CsCl-type RuSi(110) slab with Ru/Si termination and a CN adsorbate layer, A = 0.97 nm² by RPBE//rev-vdW-DF2 (remark: not checked against measurements; the surface itself rearranges) → mean formation energy per adsorbate (8.2 per nm², against CH4(g), NH3(g) and H2(g)) 3.38 eV
gas-phase dissociative electron attachment e⁻ + MoOCl(NEtMe) → MoCl(NEtMe)⁻ + O by PBE0-D3(BJ)//ωB97X-D3(BJ) (remark: not checked against measurements; a ground state's spin is unsure) → thermochemical threshold energy at 0 K 5.26 eV
CH2C(O)CHC(CH2)O adsorbed on Rh(111) precovered with 6.0 O per nm², 1.01 nm² cell by optB88-vdW//rev-vdW-DF2 (remark: the same calculation in rev-vdW-DF2 missed its lab check on clean surfaces) → formation energy (against CH4(g), H2O(g) and H2(g)) 5.22 eV, change in adsorption energy from the clean surface (positive if weaker) 0.83 eV
Ni(CH₂CHCH₂)(a) → Ni(a) + CH₂CHCH₂(a) on the NiSi₂(111) surface terminated by Si by optB88-vdW//rev-vdW-DF2 (remark: this method puts whole depositions too far uphill) → reaction energy (each species adsorbed separately) 0.24 eV
the reaction SiCl3OCH(CH2N(CH3)2)(CH3)* → dmap* + SiCl3* on Ni/Si-terminated NiSi(111), dmap: 1-dimethylamino-2-propoxide by r2SCAN+rVV10//rev-vdW-DF2 (remark: not checked against measurements) → reaction energy (each species adsorbed separately) -0.85 eV
ReHfSi [P6̄2m], cell and coordinates from the r²SCAN meta-GGA by r2SCAN + Boltzmann transport with a constant relaxation time (remark: this method missed its lab check on Hall coefficients for a constant mean free path; so anisotropic that a polycrystal's value can lie far from the mean) → ordinary weak-field Hall coefficient at 295 K (negative if electron-like) (field along a) 8.64 ×10⁻¹⁰ m³/C, ordinary weak-field Hall coefficient at 295 K (negative if electron-like) (field along c) 23.6 ×10⁻¹⁰ m³/C, ordinary weak-field Hall coefficient at 295 K (negative if electron-like) (averaged over directions) 13.6 ×10⁻¹⁰ m³/C
isolated Si adatom on C40-phase VSi₂(112̄0) with mixed Si/V termination, bulk-terminated, minimum-surface-energy termination by PBEsol (remark: the same calculation in r2SCAN missed its lab check on pure metals' adatoms; this ideal face wouldn't be stable in equilibrium) → migration barrier (along [001]) 1.52 eV, migration barrier (across [001]) 0.96 eV
bare a-HfO₂, ligand transfer O* + CCl4 → O-CCl3* + Cl*, which hands Cl to a top Hf atom (originally bonded to 5 O), cell area 1.19 nm² by r2SCAN+rVV10 (remark: not checked against measurements; one patch of a glass that a learned potential made) → adsorption energy before reaction (negative if bound) -0.91 eV, reaction energy (from the separated reactants to the product) -2.09 eV
O vacancy occupied by a single H atom in a-InGaZnO₄, q = +1, H–Ga = 1.66 Å, H–Zn = 1.86 Å, nearest O at 2.74 Å from H by r²SCAN (remark: a learned potential made the glass; this method's wavenumbers just missed their lab check) → highest harmonic wavenumber of H 1489 cm-1, Bader charge of H -0.46 e
SiH₃SiHSiH₃ adsorbate on TaSi₂(101̄2), Si-terminated by rev-vdW-DF2 (remark: an adsorbate has partly split; some starts fell apart, so it may be short-lived) → net Bader charge on the adsorbate -0.46 e, work function change on adsorption (one adsorbate per 1.53 nm²) -0.12 eV, highest harmonic wavenumber of the adsorbate 2141 cm-1
α-aluminium oxide [R3̄c], chromium replacing aluminum (Cr_Al), ground-state structure at each charge state q by HSE06 (remark: the supercell may bias an open shell's anisotropy; not checked against measurements) → change in formation energy at a hydrostatic volume change of -1.5% (charge -1, Fermi level at the valence band top) 188 meV, change in formation energy at a hydrostatic volume change of +1.5% (charge -1, Fermi level at the valence band top) -185 meV, change in formation energy at -2% biaxial strain in the (001) plane (charge -1, Fermi level at the valence band top) 362 meV, change in formation energy at +2% biaxial strain in the (001) plane (charge -1, Fermi level at the valence band top) -586 meV, change in formation energy at -1% strain under uniaxial stress along [100] in the most favourable orientation (charge -1, Fermi level at the valence band top) 36 meV, change in formation energy at +1% strain under uniaxial stress along [100] in the most favourable orientation (charge -1, Fermi level at the valence band top) -131 meV
clean ruthenium (0001) surface, trimethoxy(propyl)silane adsorbed, supercell area of 1.01 nm² by rev-vdW-DF2//r2SCAN+rVV10 (remark: this method missed its lab check on desorption) → molecular adsorption energy (negative if bound) -1.43 eV